HgCd2PoTe2 (P3m1)
functional: r2SCAN+rVV10
net magnetic moment μ: 0.00 μB per atom

Li2H (R-3m, No. 166)
functional: optB86b-vdW
net magnetic moment μ: 0.00 μB per atom

Ba4RuH10 (Cmmm, No. 65)
functional: r2SCAN
net magnetic moment μ: 0.00 μB per atom

ErWB4 (Cmmm, No. 65)
functional: r2SCAN
remark: 4f moments left out
net magnetic moment μ: 0.00 μB per atom

V2Be5B4 (Fmmm)
functional: PBEsol
net magnetic moment μ: 0.00 μB per atom

ordered Mg0.25Cd0.75Ag (Im-3m, No. 229)
functional: r2SCAN
net magnetic moment μ: 0.00 μB per atom

Cr5Ge3 (I4/mcm)
functional: r2SCAN
net magnetic moment μ: 0.00 μB per atom

ScSbS3 (Pnma, No. 62)
functional: r2SCAN
net magnetic moment μ: 0.00 μB per atom

ScGa2RhO6 (P-1, No. 2)
functional: r2SCAN
net magnetic moment μ: 0.00 μB per atom

CsNdO2 (P63/mmc)
functional: r2SCAN
remark: 4f moments left out
net magnetic moment μ: 0.00 μB per atom

LaMoO3 (R-3, No. 148)
functional: r2SCAN+U
net magnetic moment μ: 0.00 μB per atom

Ge2As2Se5 (P-3m1)
functional: r2SCAN+D4
net magnetic moment μ: 0.00 μB per atom